Simulation summary

Calculations on a free-standing (001) film of 6 cation layers cut from polar orthorhombic (Pca21) HfO2 (polar axis c, with 4 H2O taken up on each face and 1 × (H⁺ taken off on the positive face and H⁺ added on the negative face) per 26 Å² cell) with r²SCAN on r²SCAN+rVV10 geometries (remark: not checked against measurements; some molecules are loosely bound and turn easily; sensitive to the arrangement of H) yield a vacuum level step across the film (positive-polarization side minus negative-polarization side) of -0.06 eV.
With PBEsol on r²SCAN+rVV10 geometries, we obtain for a free-standing Hf$_{0.5}$Zr$_{0.5}$O$_{2}$ slab (parent phase: polar orthorhombic Pca21, orientation: (100), cation layers: 8) (polar c axis, layer-by-layer Hf/Zr ordering, 2 adsorbed H$_{2}$O per face per 26 Å² surface unit cell) (remark: not checked against measurements; sensitive to the arrangement of H) a vacuum level step across the film (positive-polarization side minus negative-polarization side) of -0.40 eV.
Calculations on a free-standing ZrO$_{2}$ slab (parent phase: polar orthorhombic Pca21, orientation: (111), cation layers: 3) (polar axis along c, 4 H$_{2}$O adsorbed on each surface and 1 H⁺ transferred from the positive to the negative surface per 46 Å² cell) with LDA on r²SCAN+rVV10 geometries (remark: not checked against measurements; some molecules are loosely bound and turn easily; sensitive to the arrangement of H) yield a vacuum level step across the film (positive-polarization side minus negative-polarization side) of 0.56 eV.
Calculations on a freestanding (0001)-oriented film of wurtzite AlN (P63mc, 2 cation layers thick) (2×2 cell, with 3 × (OH⁻ added on the positive face and H⁺ added on the negative face) per 33 Å² cell, faces named by its polarization as cut) with r²SCAN on r²SCAN+rVV10 geometries (remark: not checked against measurements; the film left that phase as it relaxed, and what it became depends on the search; the phase may yet survive in DFT; sensitive to the arrangement of H) yield a vacuum level step across the film (positive-polarization side minus negative-polarization side) of 0.60 eV.
Calculations on a freestanding (0001)-oriented film of wurtzite GaN (P63mc, 4 cation layers thick) (2×2 supercell, 3 F⁻ adsorbed on the positive surface and as many H⁺ on the negative surface per 35 Å² cell) with PBEsol on r²SCAN+rVV10 geometries (remark: not checked against measurements; sensitive to the arrangement of H) yield a vacuum level step across the film (positive-polarization side minus negative-polarization side) of 3.23 eV.
Calculations on a freestanding (0001)-oriented film of wurtzite ZnO (P63mc, 3 cation layers thick) (2×2 supercell, 2 OH⁻ adsorbed on the positive surface and as many H⁺ on the negative surface per 36 Å² cell) with r²SCAN+rVV10 (remark: not checked against measurements; sensitive to the arrangement of H) yield a vacuum level step across the film (positive-polarization side minus negative-polarization side) of -0.83 eV.